Calculated properties

orthorhombic Sn₄Ga₂Ba in Cmmm was studied in r2SCAN, where its absorptive part of the interband relative permittivity at 3 eV equals 13 and its absorptive part of the interband relative permittivity at 5 eV equals 4.5.

Within r2SCAN, orthorhombic IrNiMg₄La₂ in Amm2 is found to have an absorptive part of the interband relative permittivity at 3 eV of 14 and an absorptive part of the interband relative permittivity at 5 eV of 4.5.

Within r2SCAN, tetragonal GaHf₂Sb₃ in P4̄m2 is found to have an absorptive part of the interband relative permittivity at 3 eV of 19 and an absorptive part of the interband relative permittivity at 5 eV of 16.

Within r2SCAN, orthorhombic NiCaGe₃ in Cmmm is found to have an absorptive part of the interband relative permittivity at 3 eV of 15 and an absorptive part of the interband relative permittivity at 5 eV of 9.9.

tetragonal Zn₉Au₂Ba in I4₁/amd was studied in r2SCAN, where its absorptive part of the interband relative permittivity at 3 eV equals 14 and its absorptive part of the interband relative permittivity at 5 eV equals 4.1.

ZrRhZnIn in F-43m was studied in r2SCAN, where its absorptive part of the interband relative permittivity at 3 eV equals 16 and its absorptive part of the interband relative permittivity at 5 eV equals 10.

tetragonal In₅IrBa in P4/mmm was studied in r2SCAN, where its absorptive part of the interband relative permittivity at 3 eV equals 11 and its absorptive part of the interband relative permittivity at 5 eV equals 5.6.

TiRh3Al2 in P4/mmm was studied in r2SCAN, where its absorptive part of the interband relative permittivity at 0.5 eV equals 28, its absorptive part of the interband relative permittivity at 0.75 eV equals 27, its absorptive part of the interband relative permittivity at 1 eV equals 28, its absorptive part of the interband relative permittivity at 1.25 eV equals 24, its absorptive part of the interband relative permittivity at 1.5 eV equals 19 and its absorptive part of the interband relative permittivity at 2 eV equals 14.

Within r2SCAN, rhombohedral Nb₃HfCa₄N₈ in R3̄m is found to have an absorptive part of the interband relative permittivity at 3 eV of 7.6 and an absorptive part of the interband relative permittivity at 5 eV of 3.8.

Within r2SCAN, monoclinic Ga₄Mg₂Ca in C2/c is found to have an absorptive part of the interband relative permittivity at 3 eV of 18 and an absorptive part of the interband relative permittivity at 5 eV of 4.9.

Within r2SCAN, tetragonal GaIr₂Ti₂Li₂Si in P4̄m2 is found to have an absorptive part of the interband relative permittivity at 0.5 eV of 7.6, an absorptive part of the interband relative permittivity at 0.75 eV of 2.3, an absorptive part of the interband relative permittivity at 1 eV of 1.0, an absorptive part of the interband relative permittivity at 1.25 eV of 0.69, an absorptive part of the interband relative permittivity at 1.5 eV of 0.73 and an absorptive part of the interband relative permittivity at 2 eV of 13.

Within r2SCAN, CaLaMgGa in F-43m is found to have an absorptive part of the interband relative permittivity at 0.5 eV of 23, an absorptive part of the interband relative permittivity at 0.75 eV of 46, an absorptive part of the interband relative permittivity at 1 eV of 26, an absorptive part of the interband relative permittivity at 1.25 eV of 20, an absorptive part of the interband relative permittivity at 1.5 eV of 22 and an absorptive part of the interband relative permittivity at 2 eV of 30.

hexagonal CoHf₆P₂ in P6̄2m was studied in r2SCAN, where its absorptive part of the interband relative permittivity at 3 eV equals 16 and its absorptive part of the interband relative permittivity at 5 eV equals 10.

Within r2SCAN, tetragonal Ga₃AuLa in I4̄m2 is found to have an absorptive part of the interband relative permittivity at 3 eV of 15 and an absorptive part of the interband relative permittivity at 5 eV of 7.8.

Within r2SCAN, tetragonal Zn₄Cu₄Ca in I4/m is found to have an absorptive part of the interband relative permittivity at 0.5 eV of 78, an absorptive part of the interband relative permittivity at 0.75 eV of 53, an absorptive part of the interband relative permittivity at 1 eV of 38, an absorptive part of the interband relative permittivity at 1.25 eV of 25, an absorptive part of the interband relative permittivity at 1.5 eV of 17 and an absorptive part of the interband relative permittivity at 2 eV of 8.6.

trigonal TiSc₃C₂Se₂ in P3m1 was studied in r2SCAN, where its absorptive part of the interband relative permittivity at 0.5 eV equals 10, its absorptive part of the interband relative permittivity at 0.75 eV equals 3.3, its absorptive part of the interband relative permittivity at 1 eV equals 3.3, its absorptive part of the interband relative permittivity at 1.25 eV equals 5.8, its absorptive part of the interband relative permittivity at 1.5 eV equals 6.1 and its absorptive part of the interband relative permittivity at 2 eV equals 12.